Calculated properties

DFT (r2SCAN) run on hexagonal TiAlB4 [P6/mmm, hexagonal], -3% biaxial strain parallel to (11-20) finished: density of states within about 0.4 eV of the Fermi level = 0.178 states/eV per atom, energy relative to the unstrained cell = 29.96 meV/atom, mean in-plane stress, positive in tension = -19.77 GPa
HISS run on orthorhombic HfTiVN4 [Cmc21, orthorhombic] finished: density of states within about 0.4 eV of the Fermi level = 0.080 states/eV per atom
DFT (r2SCAN) run on orthorhombic CuInSbTe4 [Imma, orthorhombic] finished: density of states within about 0.4 eV of the Fermi level = 0.538 states/eV per atom, shear modulus (Hill average) = 13.93 GPa, Young's modulus (Hill average) = 38.26 GPa, Poisson's ratio (Hill average) = 0.373, longitudinal speed of sound in a polycrystal = 3.314 km/s, transverse speed of sound in a polycrystal = 1.491 km/s
vdW-DF2 run on TaMoCN [P3m1], P3m1 order with 6% unlike pairs finished: density of states within about 0.4 eV of the Fermi level = 0.391 states/eV per atom
HISS run on hexagonal NpAlGa [P6/mmm, hexagonal], +3.6% biaxial strain parallel to (0001) (remark: doubtful: the cells may be in different spin or electronic states, so their differences needn't come from the stated change) finished: density of states within about 0.4 eV of the Fermi level = 0.438 states/eV per atom, spin polarisation near the Fermi level = 15.34 %, largest spin moment on one atom = 3.909 μB
DFT (PBEsol) run on TaTiRu10 [Pmmm] finished: density of states within about 0.4 eV of the Fermi level = 1.021 states/eV per atom
GAM run on tetragonal Ba4Mg8SnBiAs6 [I-42m, tetragonal] finished: density of states within about 0.4 eV of the Fermi level = 0.486 states/eV per atom
AM05 run on trigonal Pb3SnZn2Te6 [P3m1, trigonal] finished: density of states within about 0.4 eV of the Fermi level = 0.174 states/eV per atom
r2SCAN+D3(BJ) run on V2Pt2Se5Te3 [P3m1] finished: density of states within about 0.4 eV of the Fermi level = 0.531 states/eV per atom, spin polarisation near the Fermi level = 66.58 %, largest spin moment on one atom = 1.734 μB
SOGGA run on Ni3Ag6InSb [Cm], -1% uniaxial strain along [010] finished: density of states within about 0.4 eV of the Fermi level = 0.537 states/eV per atom
HISS run on AgSb2Br12 [P-1], +2.4% biaxial strain in the (001) plane, other dimensions held finished: density of states within about 0.4 eV of the Fermi level = 0.189 states/eV per atom
DFT (r2SCAN) run on Na3Tl3Ga2N6 [P-6] finished: density of states within about 0.4 eV of the Fermi level = 0.514 states/eV per atom
WC run on monoclinic Sn2Cr3Se8 [C2/m, monoclinic] finished: density of states within about 0.4 eV of the Fermi level = 0.379 states/eV per atom, spin polarisation near the Fermi level = 25.45 %, largest spin moment on one atom = 3.015 μB
SG4 run on tetragonal BaTa4C6 [P4/mmm, tetragonal], -1% [110] uniaxial strain finished: density of states within about 0.4 eV of the Fermi level = 0.552 states/eV per atom, energy relative to the unstrained cell = 0.455 meV/atom, uniaxial stress, positive in tension = -0.869 GPa
DFT (r2SCAN) run on tetragonal LiZrNiIn [P4222, tetragonal] finished: density of states within about 0.4 eV of the Fermi level = 0.550 states/eV per atom, energy relative to the F-43m order = 251.4 meV/atom
DFT (LDA) run on trigonal Ti2SiMoC4 [P3m1, trigonal], -1% biaxial strain parallel to (0001) finished: density of states within about 0.4 eV of the Fermi level = 0.391 states/eV per atom
rVV10 run on triclinic C18H12CuS12 [P-1, triclinic] finished: density of states within about 0.4 eV of the Fermi level = 0.141 states/eV per atom
DFT (r2SCAN) run on MgRuPtIn [P4/mmm] finished: density of states within about 0.4 eV of the Fermi level = 0.688 states/eV per atom
DFT (r2SCAN) run on rhombohedral WTi3S4Se4 [R3m, rhombohedral] finished: density of states within about 0.4 eV of the Fermi level = 0.424 states/eV per atom
DFT (PBEsol) run on orthorhombic Zr2TiCo2Si3 [Cmc21, orthorhombic], +1% biaxial strain parallel to (001) finished: density of states within about 0.4 eV of the Fermi level = 0.790 states/eV per atom, energy relative to the unstrained cell = 3.079 meV/atom, mean in-plane stress, positive in tension = 3.414 GPa
TM run on trigonal Zr2Pt3S3Se7 [P3m1, trigonal] finished: density of states within about 0.4 eV of the Fermi level = 0.145 states/eV per atom
vdW-DF run on monoclinic Mn2Pd8Ga [C2/m, monoclinic] (remark: not the ground state) finished: density of states within about 0.4 eV of the Fermi level = 0.593 states/eV per atom, spin polarisation near the Fermi level = 3.84 %, largest spin moment on one atom = 3.833 μB
r2SCAN-L run on trigonal Nb10Pb7 [P-31m, trigonal], -1.6% biaxial strain parallel to (0001) finished: density of states within about 0.4 eV of the Fermi level = 0.664 states/eV per atom
HISS run on monoclinic WReS2Te2 [Cm, monoclinic] (remark: doubtful: the result may owe much to the strain of another method's geometry) finished: density of states within about 0.4 eV of the Fermi level = 0.115 states/eV per atom